First-principles data

tetragonal intermetallic MgIr4Zn2Sn (space group P4/mmm); DFT (r2SCAN); resistivity × MFP, worst axis 13.3 ×10⁻¹⁶ Ω m²
monoclinic intermetallic Zr5Co2 (space group C2/c); DFT (r2SCAN); resistivity × MFP, worst axis 42.7 ×10⁻¹⁶ Ω m²
tetragonal Ag2CuSiS4 (space group I-4); DFT (r2SCAN); resistivity × MFP, worst axis 46.0 ×10⁻¹⁶ Ω m²; degree of transport spin polarisation -76 %
tetragonal KPb2Cl6 (potassium lead chloride) (space group P42/mnm); r2SCAN+rVV10; resistivity × MFP, worst axis 559 ×10⁻¹⁶ Ω m²
tetragonal intermetallic Pt12AgIn3 (space group P4/mmm); DFT (r2SCAN); resistivity × MFP, worst axis 14.6 ×10⁻¹⁶ Ω m²
monoclinic intermetallic Ta4RhPt3 (space group C2/m); DFT (r2SCAN); resistivity × MFP, worst axis 10.7 ×10⁻¹⁶ Ω m²
Pd7InBi2Sb2 (space group C2/m); DFT (r2SCAN); resistivity × MFP, worst axis 43.1 ×10⁻¹⁶ Ω m²
orthorhombic Pd8AlSb2 (palladium aluminum antimonide) (space group Immm); DFT (r2SCAN); resistivity × MFP, worst axis 22.6 ×10⁻¹⁶ Ω m²
monoclinic intermetallic RhPt4In (space group C2/m); DFT (r2SCAN); resistivity × MFP, worst axis 12.8 ×10⁻¹⁶ Ω m²
tetragonal intermetallic LaPtGa6 (space group P4/mmm); DFT (r2SCAN); resistivity × MFP, worst axis 27.3 ×10⁻¹⁶ Ω m²
orthorhombic intermetallic Sr3Zn4Sn4 (space group Immm); DFT (r2SCAN); resistivity × MFP, worst axis 235 ×10⁻¹⁶ Ω m²
AgMnO3 (space group Cmmm); r2SCAN+U; resistivity × MFP, worst axis 62.1 ×10⁻¹⁶ Ω m²; degree of transport spin polarisation -6 %
monoclinic intermetallic TiPt8Cu2 (space group C2/m); DFT (r2SCAN); resistivity × MFP, worst axis 20.6 ×10⁻¹⁶ Ω m²
ScRuIn5 (space group P4/mmm); DFT (r2SCAN); resistivity × MFP, worst axis 20.4 ×10⁻¹⁶ Ω m²
monoclinic intermetallic Sc8CoZn2 (space group C2/m); DFT (r2SCAN); resistivity × MFP, worst axis 96.7 ×10⁻¹⁶ Ω m²
monoclinic NbMoSi4 (niobium molybdenum silicide) (space group P2); DFT (r2SCAN); resistivity × MFP, worst axis 48.4 ×10⁻¹⁶ Ω m²
rhombohedral Ca3Pt7Si2 (calcium platinum silicide) (space group R-3m); DFT (r2SCAN); resistivity × MFP, worst axis 26.2 ×10⁻¹⁶ Ω m²
Pd2PtAgAu4 (space group P4/mmm); DFT (r2SCAN); resistivity × MFP, worst axis 12.3 ×10⁻¹⁶ Ω m²
orthorhombic intermetallic Mg3Ni2Ga3 (space group Cmcm); DFT (r2SCAN); resistivity × MFP, worst axis 19.5 ×10⁻¹⁶ Ω m²
rhombohedral intermetallic CaSn2Bi2 (space group R-3m); r2SCAN+rVV10; resistivity × MFP, worst axis 271 ×10⁻¹⁶ Ω m²
rhombohedral intermetallic Ti2Mn3Co (space group R-3m); DFT (r2SCAN); resistivity × MFP, worst axis 15.1 ×10⁻¹⁶ Ω m²; degree of transport spin polarisation 38 %
trigonal Ti2C (titanium carbide) (space group P-3m1); DFT (r2SCAN); resistivity × MFP, worst axis 24.9 ×10⁻¹⁶ Ω m²
orthorhombic intermetallic HfTiNb3 (space group Cmcm); DFT (r2SCAN); resistivity × MFP, worst axis 13.4 ×10⁻¹⁶ Ω m²
monoclinic intermetallic MnPt3Zn (space group C2/c); DFT (r2SCAN); resistivity × MFP, worst axis 21.2 ×10⁻¹⁶ Ω m²
tetragonal intermetallic La2Pt4AgSn3 (space group P-4m2); DFT (r2SCAN); resistivity × MFP, worst axis 35.0 ×10⁻¹⁶ Ω m²
monoclinic Na3MnSb2Se6 (space group C2/m); DFT (r2SCAN); resistivity × MFP, worst axis 103 ×10⁻¹⁶ Ω m²; degree of transport spin polarisation 27 %
rhombohedral Sm2Fe17N3 (samarium iron nitride) (space group R-3m); DFT (r2SCAN); resistivity × MFP, worst axis 35.1 ×10⁻¹⁶ Ω m²; degree of transport spin polarisation 33 %
Ba2InGe2 (space group C2/m); DFT (r2SCAN); resistivity × MFP, worst axis 49.6 ×10⁻¹⁶ Ω m²
monoclinic ZrTeSeS (space group P21/m); r2SCAN+rVV10; resistivity × MFP, worst axis 877 ×10⁻¹⁶ Ω m²
Ba2Pt7Ga12 (space group P-6); DFT (r2SCAN); resistivity × MFP, worst axis 46.5 ×10⁻¹⁶ Ω m²
tetragonal intermetallic Cu5Ag3 (space group P4/mmm); DFT (r2SCAN); resistivity × MFP, worst axis 9.00 ×10⁻¹⁶ Ω m²
rhombohedral intermetallic YNiCuAl (space group R3m); DFT (r2SCAN); resistivity × MFP, worst axis 15.4 ×10⁻¹⁶ Ω m²